Calculations on the reaction N-H* + Ru(C6H6)(chd) → N-Ru(C6H6)(chd·H)* (Ru(C6H6)(chd) = (benzene)(1,3-cyclohexadiene)ruthenium) at a full inhibitor layer of acetylacetone (enol) (bound by Hacac + NH2* → C5H7O2* + NH3; 3.4 per nm²), less one molecule per cell, on a-Si3N4 slab terminated by NH2 (4.3 nm⁻²) and NH (4.3 nm⁻²) (1.16 nm² supercell, gas pressure 10 Pa) with transition-state theory on r2SCAN+rVV10 (remark: not checked against measurements; a spectator ligand has slipped on or left its metal; an unconfirmed saddle; its edge-sharing tetrahedra may be unusually reactive; one patch of a glass that a learned potential made; the slab has a lower form; with estimated vibrations) yield a log10 of the frequency factor for reaction of the adsorbed molecule in s⁻¹ at 250 °C of 13.3 and a log10 of the forward rate constant from the adsorbed state (s⁻¹) at 250 °C of -11.0. Calculations on the reaction [C5H7O2]* + Mo(NtBu)2(NMe2)2 → NMe2* + [C5H7O2]Mo(NtBu)2(NMe2)* (Mo(NtBu)2(NMe2)2 = bis(tert-butylimido)bis(dimethylamido)molybdenum) at a full inhibitor layer of acetylacetone (enol) (bound by Hacac + OH* → C5H7O2* + H2O; 3.6 per nm²), less one molecule per cell, on amorphous Al2O3 with 7.2 OH per 100 Å² of surface (1.11 nm² supercell, gas pressure 10 Pa) with transition-state theory on r2SCAN+rVV10 (remark: not checked against measurements; a lower path may exist; crowded by its periodic images; one patch of a glass that a learned potential made; the slab has a lower form; with estimated vibrations) yield a log10 of the frequency factor for reaction of the adsorbed molecule in s⁻¹ at 250 °C of 8.4 and a log10 of the forward rate constant from the adsorbed state (s⁻¹) at 250 °C of -18.0. Calculations on the reaction [C4H9S]* + Mo(MeCp)(CO)2(NO) → [C4H9S]Mo(MeCp)(CO)(NO)* + CO (Mo(MeCp)(CO)2(NO) = dicarbonyl(methylcyclopentadienyl)(nitrosyl)molybdenum) at a full inhibitor layer of butanethiol (bound by BuSH → C4H9S* + ½ H2; 5.6 per nm²), less one molecule per cell, on pristine TiN(100) (1.78 nm² supercell, gas pressure 10 Pa) with transition-state theory on r2SCAN+rVV10 (remark: not checked against measurements; an unconfirmed saddle; other bonds change too; the reference layer relaxed to a lower form; with estimated vibrations) yield a log10 of the frequency factor for reaction of the adsorbed molecule in s⁻¹ at 250 °C of 10.5 and a log10 of the forward rate constant from the adsorbed state (s⁻¹) at 250 °C of -11.0. With transition-state theory on r2SCAN+rVV10, we obtain for the reaction Ru(EtCp)2 → Ru(EtCp)* + EtCp* (Ru(EtCp)2 = bis(ethylcyclopentadienyl)ruthenium) at a full inhibitor layer of pyridine (bound by pyridine → C5H4N* + ½ H2; 4.7 per nm²), less one molecule per cell, on bare W(110) slab (1.48 nm² supercell, gas pressure 10 Pa) (remark: not checked against measurements; a spectator ligand has slipped on or left its metal; from a constrained structure, not a true saddle; the inhibitors move aside, over an unknown barrier; the true top may be higher; with estimated vibrations) a log10 of the frequency factor for reaction of the adsorbed molecule in s⁻¹ at 250 °C of 12.6 and a log10 of the forward rate constant from the adsorbed state (s⁻¹) at 250 °C of -10.8. Calculations on the reaction Ta(NMe2)5 → Ta(NMe2)4* + NMe2* (Ta(NMe2)5 = pentakis(dimethylamido)tantalum) at a full inhibitor layer of butanethiol (bound by BuSH → C4H9S* + ½ H2; 6.1 per nm²), less one molecule per cell, on bare Cu(111) (1.48 nm² cell, gas at 10 Pa) with transition-state theory on r2SCAN+rVV10 (remark: not checked against measurements; a surface atom is drawn up, over an unknown barrier; an unconfirmed saddle; with estimated vibrations) yield a log10 of the frequency factor for reaction of the adsorbed molecule in s⁻¹ at 250 °C of 14.1 and a log10 of the forward rate constant from the adsorbed state (s⁻¹) at 250 °C of -16.1. With transition-state theory on r2SCAN+rVV10, we obtain for the reaction aniline → C6H7N* (in which its C bonds to the surface's O) on Ru(0001), with a quarter layer of O in hcp hollows (2×2) (1.01 nm² cell, gas at 10 Pa) (remark: this method missed its lab check on sticking probabilities; with estimated vibrations) a log10 of the frequency factor for reaction of the adsorbed molecule in s⁻¹ at 250 °C of 11.9 and a log10 of the forward rate constant from the adsorbed state (s⁻¹) at 250 °C of 1.4. Calculations on the reaction O-H* + Ru(EtCp)2 → O-Ru(EtCp)* + EtCpH (Ru(EtCp)2 = bis(ethylcyclopentadienyl)ruthenium) at a full inhibitor layer of acetylacetone (enol) (bound by Hacac + OH* → C5H7O2* + H2O; 2.8 per nm²) on w-CoO(0001) with a bridging OH density of 5.7 × 10¹⁴ cm⁻² (Co native oxide model) (1.40 nm² supercell, gas pressure 10 Pa) with transition-state theory on r2SCAN+rVV10 (remark: not checked against measurements; a higher saddle may lie on the way; an unconfirmed saddle; other bonds change too; with estimated vibrations) yield a log10 of the frequency factor for reaction of the adsorbed molecule in s⁻¹ at 250 °C of 13.3 and a log10 of the forward rate constant from the adsorbed state (s⁻¹) at 250 °C of -26.3. With transition-state theory on r2SCAN+rVV10, we obtain for the reaction O-[C5H15N2Si]* + Ru(EtCp)2 → O-Ru(EtCp)* + [C5H15N2Si]EtCp (Ru(EtCp)2 = bis(ethylcyclopentadienyl)ruthenium) at a full inhibitor layer of tris(dimethylamino)(methyl)silane (bound by SiMe(NMe2)3 + H* → SiC5H15N2* + C2H7N; 1.4 per nm²) on amorphous SiO2 with 4.1 OH per 100 Å² of surface (1.45 nm² supercell, gas pressure 10 Pa) (remark: not checked against measurements; from a constrained structure, not a true saddle; one patch of a glass that a learned potential made; the slab has a lower form; with estimated vibrations) a log10 of the frequency factor for reaction of the adsorbed molecule in s⁻¹ at 250 °C of 11.1 and a log10 of the forward rate constant from the adsorbed state (s⁻¹) at 250 °C of -36.1. With transition-state theory on r2SCAN+rVV10, we obtain for the reaction Hf(NMe2)4 → Hf(NMe2)3* + NMe2* (Hf(NMe2)4 = tetrakis(dimethylamido)hafnium) on amorphous TiO2 with 4.1 OH per 100 Å² of surface (1.46 nm² supercell, gas pressure 10 Pa) (remark: this method missed its lab check on sticking probabilities; one patch of a glass that a learned potential made; with estimated vibrations) a log10 of the frequency factor for reaction of the adsorbed molecule in s⁻¹ at 250 °C of 14.7 and a log10 of the forward rate constant from the adsorbed state (s⁻¹) at 250 °C of 5.0. With transition-state theory on r2SCAN+rVV10, we obtain for the reaction Ge-H* + SiH3Cl → Ge-SiH3* + HCl on Ge(100)-(2×1), with one H on each dimer atom (1.28 nm² cell, gas at 10 Pa) (remark: this method missed its lab check on sticking probabilities; with estimated vibrations) a log10 of the frequency factor for reaction of the adsorbed molecule in s⁻¹ at 250 °C of 12.9 and a log10 of the forward rate constant from the adsorbed state (s⁻¹) at 250 °C of -3.0. With transition-state theory on r2SCAN+rVV10, we obtain for the reaction MoCl5 → MoCl4* + Cl* at a full inhibitor layer of trimethoxy(propyl)silane (bound by Si(nPr)(OMe)3 → SiC5H13O2* + CH2O* + ½ H2; 2.0 per nm²), less one molecule per cell, on bare Mo(110) slab (1.54 nm² supercell, gas pressure 10 Pa) (remark: not checked against measurements; with estimated vibrations) a log10 of the frequency factor for reaction of the adsorbed molecule in s⁻¹ at 400 °C of 13.2 and a log10 of the forward rate constant from the adsorbed state (s⁻¹) at 400 °C of 10.1. With transition-state theory on r2SCAN+rVV10, we obtain for the reaction O-H* + HfCp(NMe2)3 → O-Hf(C5H5)(NMe2)2* + HNMe2 (HfCp(NMe2)3 = (cyclopentadienyl)tris(dimethylamido)hafnium) at a full inhibitor layer of HCOOH (bound by HCOOH + OH* → CHO2* + H2O; 6.7 per nm²), less one molecule per cell, on amorphous HfO2 with 6.7 OH per nm² (1.19 nm² cell, gas at 10 Pa) (remark: not checked against measurements; a lower path may exist; a surface atom is drawn up, over an unknown barrier; from a constrained structure, not a true saddle; one patch of a glass that a learned potential made; other bonds change too; the top may be a constrained point on the way into the layer; with estimated vibrations) a log10 of the frequency factor for reaction of the adsorbed molecule in s⁻¹ at 250 °C of 8.1 and a log10 of the forward rate constant from the adsorbed state (s⁻¹) at 250 °C of -12.1. Calculations on the reaction Ru(tmm)(CO)3 → Ru(tmm)(CO)2* + CO (Ru(tmm)(CO)3 = tricarbonyl(trimethylenemethane)ruthenium) at a full inhibitor layer of aniline (bound by aniline + OH* → C6H6N* + H2O; 3.9 per nm²), less one molecule per cell, on amorphous Ta2O5 with 4.7 OH per 100 Å² of surface (1.27 nm² supercell, gas pressure 10 Pa) with transition-state theory on r2SCAN+rVV10 (remark: not checked against measurements; one patch of a glass that a learned potential made; the slab has a lower form; with estimated vibrations) yield a log10 of the frequency factor for reaction of the adsorbed molecule in s⁻¹ at 250 °C of 12.8 and a log10 of the forward rate constant from the adsorbed state (s⁻¹) at 250 °C of -6.1. With transition-state theory on r2SCAN+rVV10, we obtain for the reaction N-H* + Ru(PhEt)(Et-chd) → N-Ru(PhEt)(Et-chd·H)* (Ru(PhEt)(Et-chd) = (1-ethyl-1,4-cyclohexadiene)(ethylbenzene)ruthenium) on (3 NH2 + 1 NH3) per 4 top Al atoms on AlN(0001) (1.00 nm² supercell, gas pressure 10 Pa) (remark: this method missed its lab check on sticking probabilities; a lower path may exist; crowded by its periodic images; the polar slab has an unscreened field; with estimated vibrations) a log10 of the frequency factor for reaction of the adsorbed molecule in s⁻¹ at 250 °C of 10.5 and a log10 of the forward rate constant from the adsorbed state (s⁻¹) at 250 °C of -15.8. Calculations on the reaction MoO2Cl2 → MoO2Cl* + Cl* at a full inhibitor layer of acetylacetone (enol) (bound by Hacac → C5H7O2* + ½ H2; 2.7 per nm²) on bare Co(0001) slab (1.47 nm² supercell, gas pressure 10 Pa) with transition-state theory on r2SCAN+rVV10 (remark: not checked against measurements; from a constrained structure, not a true saddle; the adsorbed precursor is ionized, so this holds only at about one per cell; the top may be a constrained point on the way into the layer; with estimated vibrations) yield a log10 of the frequency factor for reaction of the adsorbed molecule in s⁻¹ at 400 °C of 12.2 and a log10 of the forward rate constant from the adsorbed state (s⁻¹) at 400 °C of 7.6. Calculations on the reaction Ru(tmm)(CO)3 → C7H5O3Ru* + H* (by C-H scission; Ru(tmm)(CO)3 = tricarbonyl(trimethylenemethane)ruthenium) at a full inhibitor layer of acetylacetone (enol) (bound by Hacac → C5H7O2* + ½ H2; 2.4 per nm²) on bare Pt(111) slab (1.67 nm² supercell, gas pressure 10 Pa) with transition-state theory on r2SCAN+rVV10 (remark: not checked against measurements; with estimated vibrations) yield a log10 of the frequency factor for reaction of the adsorbed molecule in s⁻¹ at 250 °C of 11.8 and a log10 of the forward rate constant from the adsorbed state (s⁻¹) at 250 °C of -13.4. Calculations on the reaction O-H* + HfCl4 → O-HfCl3* + HCl at a full inhibitor layer of (dimethylamino)trimethylsilane (bound by SiMe3(NMe2) + H* → SiC3H9* + C2H7N; 2.8 per nm²) on Cu2O(100) slab with 5.6 bridge-bonded OH per nm² (native Cu oxide model) (1.43 nm² supercell, gas pressure 10 Pa) with transition-state theory on r2SCAN+rVV10 (remark: not checked against measurements; from a constrained structure, not a true saddle; the products lie above the transition state; with estimated vibrations) yield a log10 of the frequency factor for reaction of the adsorbed molecule in s⁻¹ at 250 °C of 12.5 and a log10 of the forward rate constant from the adsorbed state (s⁻¹) at 250 °C of 2.4. Calculations on the reaction SiMe3(NMe2) → SiMe3* + NMe2* (SiMe3(NMe2) = (dimethylamino)trimethylsilane) on amorphous InGaZnO4 with 6.9 OH per 100 Å² of surface (1.16 nm² supercell, gas pressure 10 Pa) with transition-state theory on r2SCAN+rVV10 (remark: this method missed its lab check on sticking probabilities; a lower path may exist; one patch of a glass that a learned potential made; the slab has a lower form; with estimated vibrations) yield a log10 of the frequency factor for reaction of the adsorbed molecule in s⁻¹ at 250 °C of 11.4 and a log10 of the forward rate constant from the adsorbed state (s⁻¹) at 250 °C of 3.6.